Simulation summary

PBEsol run on Sr2RuSnO6 [I4/m], +1% uniaxial strain along [001] finished: strain averaged over the two transverse directions = -0.312 %
PBEsol run on GaCuO2 [R3m], ε_[1-100] = +0.5%, uniaxial finished: strain averaged over the two transverse directions = -0.219 %
PBEsol run on W3TiC2N2 [P3m1], ε_[1-100] = +1.6%, uniaxial finished: strain averaged over the two transverse directions = -0.362 %
PBE run on Co7Pd3 [P3m1], +0.5% uniaxial strain along [1-100] finished: strain averaged over the two transverse directions = -0.155 %
PBEsol run on Al2InN3 [P3m1], ε_[1-100] = -2%, uniaxial finished: strain averaged over the two transverse directions = 0.545 %
PBE run on SnSiC2 [P63mc], -0.5% uniaxial strain along [0001] finished: strain averaged over the two transverse directions = 0.070 %
PBE run on CuAu-ordered AlGaN2, ε_[001] = -3%, uniaxial finished: strain averaged over the two transverse directions = 1.065 %
PBE run on YIn2GaO6 [R3], -1% uniaxial strain along [1-100] finished: strain averaged over the two transverse directions = 0.363 %
PBE run on Al3NPAs [P3m1], ε_[0001] = +0.75%, uniaxial finished: strain averaged over the two transverse directions = -0.187 %
PBE run on Cu3Ag3N2 [P-4m2], ε_[110] = -0.75%, uniaxial finished: strain averaged over the two transverse directions = 0.315 %
PBE run on InAlP2 [P-4m2], +1% uniaxial strain along [110] finished: strain averaged over the two transverse directions = -0.336 %
r²SCAN+D3(BJ) run on WNbSe3Te [P3m1], ε_[1-100] = -1%, uniaxial finished: strain averaged over the two transverse directions = 0.204 %
PBE run on MoTiN2 [P-6m2], ε_[1-100] = -1.2%, uniaxial finished: strain averaged over the two transverse directions = 0.329 %
PBE run on NaRbHI [P4mm], ε_[001] = -1%, uniaxial finished: strain averaged over the two transverse directions = 0.153 %
r2SCAN run on Lu2Y2La2O9 [P3m1], ε_[0001] = +2.4%, uniaxial finished: strain averaged over the two transverse directions = -0.608 %
r2SCAN run on Mn5Si3-type Y5Si3, ε_[0001] = -1.5%, uniaxial finished: strain averaged over the two transverse directions = 0.233 %
PBE run on In2GaAsSb2 [P3m1], +1% uniaxial strain along [1-100] finished: strain averaged over the two transverse directions = -0.285 %
PBE run on Fe3SSe2 [P-6m2], -1.6% uniaxial strain along [1-100] finished: strain averaged over the two transverse directions = 0.341 %
PBE run on AlGaP2 [R3m], ε_[1-100] = +3%, uniaxial finished: strain averaged over the two transverse directions = -0.662 %
PBEsol run on Ag6TeSe5 [P3m1], ε_[0001] = -0.75%, uniaxial finished: strain averaged over the two transverse directions = 0.233 %
PBE run on LaLuAl2O6 [I-42m], +1.2% uniaxial strain along [001] finished: strain averaged over the two transverse directions = -0.402 %
LDA run on TiSi3C4 [P3m1], ε_[11-20] = -3%, uniaxial finished: strain averaged over the two transverse directions = 0.602 %
PBE run on ScFeLa2O6 [R-3], ε_[0001] = -3%, uniaxial (remark: doubtful: the run may have ended in a false, metastable or unconverged electronic or spin state) finished: strain averaged over the two transverse directions = 0.882 %
PBE run on MnCuSb [I-4m2], ε_[110] = +2%, uniaxial finished: strain averaged over the two transverse directions = -0.767 %
rev-vdW-DF2 run on TaMoSTe3 [P3m1], -2.4% uniaxial strain along [1-100] finished: strain averaged over the two transverse directions = 0.441 %
r2SCAN run on CrMoW2N4 [P-3m1], ε_[0001] = -3%, uniaxial (remark: doubtful) finished: strain averaged over the two transverse directions = 0.752 %
PBEsol run on GeSi7 [R3m], ε_[0001] = +3%, uniaxial finished: strain averaged over the two transverse directions = -0.499 %
r2SCAN run on TiZrSr2O6 [I4/m], ε_[001] = +0.5%, uniaxial finished: strain averaged over the two transverse directions = -0.144 %
PBEsol run on BaS [P63/mmc], ε_[1-100] = +0.8%, uniaxial finished: strain averaged over the two transverse directions = -0.229 %
PBE run on tetragonal perovskite TiPbO3, ε_[001] = -1.5%, uniaxial finished: strain averaged over the two transverse directions = 0.284 %
PBEsol run on CuInO2 [P3m1], +2% uniaxial strain along [0001] finished: strain averaged over the two transverse directions = -0.527 %
PBEsol run on AlGa2P2As [P3m1], ε_[1-100] = -2%, uniaxial finished: strain averaged over the two transverse directions = 0.490 %